DFT results

Within r²SCAN+rVV10, AgCo4Sc5 (P4/mmm, tetragonal) is found to have a net spin moment of 0.00 μB/atom.

Within HSE06, SrAlSiN3 (P21) is found to have a theoretical minimum direct energy gap of 4.75 eV and a theoretical E_gap with SO coupling of 4.61 eV.

Within HSE06+D3, AgBaHoS3 (C2/m, monoclinic) (remark: 4f moments left out) is found to have a net spin moment of 0.00 μB/atom.

Within r²SCAN, the (010) face of edgarbaileyite (Hg6O7Si2) is found to have a γ_surf of 0.41 J m⁻².

Within r²SCAN, SrCr2O4 (Pmmn) is found to have a degree of elongation of the equilibrium particle shape of 1.02, a flatness of the Wulff polyhedron of 1.031, a relative area of the most exposed facet family in the Wulff construction of 34 %, a weighted surface energy of the Wulff shape of 1.40 J m⁻², a ΔEf (5 nm particle) of -2.539 eV/atom and a sphericity (Wulff construction) of 0.93.

C6NeV8 (Immm, orthorhombic) (treated as non-magnetic) was studied in r²SCAN, where its formation energy per atom equals -0.17 eV/atom.

FeNi6Ti (P4/mmm, tetragonal) was studied in r²SCAN, where its density ρ equals 8.50 g/cm^3, its formation energy ΔEcp relative to the most competing phases equals 36 meV per atom, its atomization energy per atom equals 4.92 eV/atom and its density of states at the Fermi level equals 0.59 per eV per atom.

Within r²SCAN, an isolated Sr impurity in AlC2Ta3 (P6_3/mmc, hexagonal) is found to have a ΔH_sol(Sr) of 3.49 eV, a solution enthalpy ΔH_sol of Sr at the solid solubility limit of 4.01 eV and a change in crystal volume on incorporating a single strontium impurity of 12.7 Å³.

the Hf3Sn(221) surface (Cmcm, orthorhombic) was studied in r²SCAN+rVV10, where its work function equals 4.11 eV.

Within r²SCAN0, La2O9Si3 (P6_3/m, hexagonal) is found to have a theoretical band gap of 7.19 eV.

brownmillerite-type Ca2GaMnO5 (Ima2, orthorhombic) was studied in r²SCAN, where its shear modulus equals 62 GPa and its E-modulus equals 162 GPa.

Within the study of a defect in HSE06 (in r²SCAN+rVV10's lattice), the Ba_{Rb} defect in Br4RbTm (C2/c, monoclinic) (remark: 4f levels left out) is found to have a HSE06 acceptor ionisation energy of the defect, measured from the top of the valence band of 4.91 eV, a HSE06 depth of the defect's deepest level from the nearer band edge of 0.85 eV and a HSE06 donor transition level of the dopant below the conduction-band minimum of 0.85 eV.

the In3Pd12Ta(112) surface (P4/mmm, tetragonal) was studied in r²SCAN, where its γ_surf equals 1.62 J m⁻².

Within r²SCAN, LaLiNi2Pb2 (P-3m1, trigonal) (treated as non-magnetic) is found to have a density ρ of 9.02 g/cm^3, an atomization energy per atom of 3.71 eV/atom and a density of states at the Fermi level of 0.683 per eV per atom.

Fe5O16P4 (P-1, triclinic) was studied in HSE06, where its theoretical minimum direct energy gap equals 1.10 eV.

Within r²SCAN+rVV10, the SiTeY2(10-14) surface (R-3m, rhombohedral) is found to have a γ_surf of 0.82 J m⁻².

Ba3CoO5 (I4/mcm) (face: (0 0 1)) was studied in a learned potential, on slabs that it relaxed and DFT didn't, where its mean surface energy γ of the equilibrium morphology (slabs relaxed by ML force field, not by DFT) equals 0.89 J m⁻², its area fraction of the dominant facet family in the Wulff shape (MLIP-relaxed slabs, no DFT relaxation) equals 44 %, its equilibrium morphology flatness from MLFF-optimised slabs without DFT re-optimisation equals 1, its elongation of the Wulff polyhedron based on surface slabs relaxed by a machine-learned force field instead of DFT equals 1.142, its Wulff shape sphericity (MLIP-relaxed slabs, no DFT relaxation) equals 0.95 and its relative area of the {001} form in the equilibrium morphology (slabs optimised with a machine-learning force field, not by DFT) equals 2 %.

Within HSE06, CdO72Sr11V24 (Pm, monoclinic) is found to have a theoretical band gap of 4.25 eV.

Within r²SCAN+rVV10, BaSSe2 (P-42_1m, tetragonal) is found to have a density ρ of 4.94 g/cm^3, a formation energy ΔEcp relative to the most competing phases of 53 meV per atom and an atomization energy per atom of 3.90 eV/atom.

Within PBEsol, Ag32Sc31Zr (Im-3m, cubic) is found to have a net spin moment of 0.00 μB/atom.

Within RPA, on RPBE's structures, the clinopyroxene CaGe2O6Zn(110) surface (sites: 1) is found to have a RPA adsorption energy of H of 1.01 eV.

Within r²SCAN+rVV10, BeGe2N4Zn (Pc, monoclinic) is found to have an average volume per atom of 10.2 Å³/atom.

The (131) surface of Sc6AsSe5 (C2/m) was studied in r²SCAN, where its work function equals 3.07 eV.

Within r²SCAN, the CaGe2La(001) surface (Amm2, orthorhombic) (remark: on the La side of (001), next to Ca, Ge and La) is found to have a final-state energy for N2 dissociation onto adjacent sites (r2SCAN) of -1.29 eV.

BaNi2Si2 (Cmcm, orthorhombic) was studied in r²SCAN, where its degree of elongation of the equilibrium particle shape equals 1.16, its flatness of the Wulff polyhedron equals 1.38, its relative area of the most exposed facet family in the Wulff construction equals 37.1 %, its weighted surface energy of the Wulff shape equals 1.10 J m⁻², its ΔEf (5 nm particle) equals -0.417 eV/atom and its sphericity (Wulff construction) equals 0.91.

Ba2Cd2Cu2S5 (C2/m, monoclinic) was studied in r²SCAN+rVV10, where its average volume per atom equals 22.6 Å³/atom.

Within r²SCAN, the AgC27Si26(311) surface (F-43m, cubic) is found to have a γ_surf of 3.36 J m⁻².

ordered PbBr0.5Cl1.5 (C2/m, monoclinic) was studied in DD-r²SCANH with spin-orbit coupling, where its lowest direct band-to-band transition energy minus band gap in DD-r2SCANH equals 0.11 eV.

the WZn3(211) surface (Pm-3m, cubic) was studied in r²SCAN, where its work function equals 4.41 eV.

AsSiTe2Zr2 (P-4m2, tetragonal) was studied in optB86b-vdW, where its density ρ equals 6.51 g/cm^3, its formation energy ΔEcp relative to the most competing phases equals 6 meV per atom and its density of states at the Fermi level equals 0.26 per eV per atom.

Within r²SCAN, AgLi2Sn2 (I4_1/amd, tetragonal) is found to have a bulk elastic modulus of 48 GPa.

LiAu6Zn2 (P42/mnm) was studied in r²SCAN, where its bulk elastic modulus equals 121 GPa.